Calculated properties

* glassy InGaZnO4, Zn atom (bonded to 4 O; 2.75 Å from the defect) at interstitial H (charge -1; as a hydroxyl; nearest metals Ga at 2.4 Å, In at 2.6 Å, Ga at 2.7 Å, Zn at 2.8 Å and In at 3.3 Å): HSE06 on r2SCAN geometries (remark: such values missed their lab check; a learned potential made the glass; it may ionize in a larger cell; metals trap two of the electrons, and in HSE06 such forms are almost never as stable as charge +1) C_Q(⁶⁷Zn) 23.1 MHz